Q: What does DFT-HSE06 give for SrCa5P3At3 (Cm) (at p = 1.5 GPa)?
A: The calculated E_g is 2.40 eV.

Task: estimate the DFT (LDA) result for MnAl2 (P4/mmm).
Answer: magnetic moment 0.38 Bohr magnetons per atom

Q: What does mBEEF give for PtCu (Pmma)?
A: The DOS within ~0.2 eV of E_F is 0.885 states/eV per atom and the mean carrier speed at the Fermi energy is 3.315 10⁵ m/s.

Q: What does TASK give for Cs2MoOF5 (I4mm)?
A: The calculated E_g is 1.67 eV.

Q: What does DFT-HSE06 give for CrVO4-type indium vanadate ((100) biaxial strain, ε = -0.75%)?
A: The calculated E_g (direct) is 4.706 eV.

Q: What does HSEsol give for VWN2 (P-62m)?
A: The DOS within ~0.4 eV of E_F is 0.386 states/eV per atom.

Q: What does DFT-HSE06 give for HfV2CN2 (I4mm)?
A: The DOS within ~0.2 eV of E_F is 0.346 states/eV per atom.

Task: estimate the r2SCAN+rVV10+SOC result for HgSnZn2Te4 (I-4).
Answer: formation energy per atom -0.23 eV atom⁻¹

Task: estimate the DFT-r2SCAN result for rhombohedral antimony.
Answer: a 4.340 angstrom, cell length c 11.62 angstrom, mass density 6.399 g/cm³, mean nearest-neighbor separation 2.922 angstrom, shortest Sb–neighbor distance in the first coordination shell 2.922 angstrom and largest Sb–ligand distance in the first coordination shell 2.922 angstrom
As measured, it has a = 4.31 Å (trigonal) and a density of 6.69 g/cm³ (hexagonal, 293 K).

Task: estimate the DFT-r2SCAN result for Ti4Pt4In2BiSb (I-4) (uniaxial [110] strain of +4.5%).
Answer: mean atomic volume 20.5 A^3/atom

Task: estimate the DFT-PBEsol result for CdAg (P4/nmm) (in the unit cell of AuAg).
Answer: phonon-induced electrical resistivity parallel to the basal plane at room temperature 2.848 μΩ-cm, c-axis electron-phonon resistivity at room temperature 3.045 μΩ-cm, electron-phonon coupling constant λ 0.207 and electronic mean free path at room temperature 31.43 nm
Measurements on unstrained CdAg (Pm-3m) find a resistivity of 6.6 μΩ cm (298 K).

Task: estimate the PBEsol+U+SOC result for Nd3SiN (Pm-3m).
Answer: DOS within ~0.2 eV of E_F 0.567 states/eV per atom, largest atomic spin magnetic moment 2.916 Bohr magnetons and maximum absolute site-resolved orbital moment m_orb 1.946 Bohr magnetons

Task: estimate the DD-PBE0 result for Rb2SCl6 (Fm-3m) (in the unit cell of Rb2SeCl6).
Answer: calculated E_g 3.94 eV

Q: What does DFT-PBEsol give for HfNiGe (P6_3mc) (remark: without LO-TO splitting)?
A: The maximum zone-center phonon frequency (no LO-TO splitting) is 263 cm⁻¹.

Q: What does DFT-PBEsol give for Cd2Zn3S3Te2 (Cm)?
A: The formation energy per atom is -0.56 eV atom⁻¹.

Q: What does PBEsol+D3 give for Cs3ClI2 (P-3m1)?
A: The formation energy per atom is -2.12 eV atom⁻¹.

Q: What does DFT-HSE06 give for Li2AlF5 (P4/mmm)?
A: The mean atomic volume is 12.4 A^3/atom.

Task: estimate the GAM result for InAlPSb (P2221).
Answer: polycrystalline longitudinal elastic wave velocity v_l 4.607 km/s, isotropic aggregate V_S 2.702 km/s and Debye temperature derived from elastic moduli 292.6 K

Task: estimate the WC result for Al4SbAsBi2 (I-4).
Answer: electron effective mass 0.04 m0

Task: estimate the r2SCAN0 result for ScSbO4 (Cmmm).
Answer: calculated E_g (direct) 4.512 eV

Task: estimate the r2SCAN+rVV10 result for In2PbGeTe2 (Cm) ((001) biaxial strain, ε = +2%).
Answer: energy relative to the unstrained structure 6.217 meV atom⁻¹ and half-trace of the in-plane stress tensor (compression negative) 1.406 GPa

Q: What does DFT-HSE06 give for Ge6SiC (P3m1)?
A: The wavenumber of the lowest-lying optical phonon at the Brillouin zone centre (negative if imaginary) is 56.65 cm⁻¹.

Q: What does DFT-r2SCAN give for GaIn3As2BiSb (Cm)?
A: The formation energy per atom is -0.25 eV atom⁻¹.

Task: estimate the DFT-PBEsol result for BaIn5 (P6/mmm).
Answer: DOS within ~0.2 eV of E_F 0.504 states/eV per atom, direction-averaged Drude plasma frequency 5.317 eV, intraband plasma energy for polarisation parallel to the basal plane 6.019 eV, Drude plasma energy ħω_p along the c axis 3.517 eV, (ρλ)_avg over directions 14.23 10⁻¹⁶ Ω m² and in-plane ρ_0 × λ (⊥ c) 11.53 10⁻¹⁶ Ω m²